Compound  Space group  Case  Method  Remark  Energy relative to the ordered P3 structure [meV/atom]
GeSi3O8  P321  P321 order with 50% unlike pairs  WC  doubtful: it includes the strain energy of another functional's geometry  0.013